Calculated properties

* SnCdSe2 in Pmmn: DFT (LDA) electronic density of states near the Fermi level (within about 0.2 eV) 0.021 states/eV per atom
* Ge₆ScZr₂ in P6/mmm, #191: optB88-vdW electronic density of states near the Fermi level (within about 0.2 eV) 0.563 states/eV per atom